At the HSE06//r2SCAN+rVV10 level, a single Na adatom on Ge(100)-(2×1):H (1 H per Ge dimer atom) (remark: the same calculation in r2SCAN+rVV10 missed its lab check on barriers; it lies within the top layers, so is no ordinary adatom; may depend on the cell and k-mesh) shows a hopping barrier along the easiest diffusion direction of 0.023 eV and a hopping diffusion barrier E_hop along the next-easiest direction after the easiest of 0.276 eV.
According to DFT-r2SCAN, a Ga atom (with a share of the trapped electrons; neighbours O at 1.89, 1.92 and 1.92 Å; nearest metal Zn at 2.57 Å; 1.57 Å from the defect) at an O vacancy (charge 0; the missing O was bonded to 1 In, 1 Ga and 2 Zn; nearest metals Ga at 1.6 Å, Zn at 1.7 Å, In at 2.1 Å, Zn at 2.6 Å and Ga at 3.3 Å) in non-crystalline In–Ga–Zn oxide with [In]:[Ga]:[Zn] = 1:1:4 (remark: such values missed their lab check; a learned potential made the glass) has a NQCC C_Q for Ga-71 of -12.5 MHz and a quadrupolar asymmetry parameter η_Q of 0.22.
According to HSE06 ΔSCF on r2SCAN+rVV10 geometries, a Ga atom (bonded to 3 Cl, and to O of the surface) of intact adsorbed GaCl3 on OH-terminated m-HfO2(-111) (terminal OH: 2.3 nm⁻², bridging OH: 2.3 nm⁻²) (coverage 0.76 per nm²) (remark: its lab check passed, but had no case like this; its calibration, in a metal, may not carry over) has an E_B(Ga 2p3/2) (adsorbate-free surface E_vac = 0, calibrated to one experimental line) of 1123.70 eV.
At the DFT-PBEsol level, In_2/θ-TaN(0001):NH (1 ML, on the next N sites) (lowest heaped or upright form) (remark: an idealized termination) shows a minimum In-In interatomic distance in the cluster of 2.99 angstrom, a d_min to surface N of 2.25 angstrom, a q_B(cluster) of 0.82 e, a net spin magnetisation of the cluster by Hirshfeld partitioning of 0.5 μ_B and an adhesion energy relative to the free cluster frozen in its supported geometry (positive = bound) of 1.50 eV.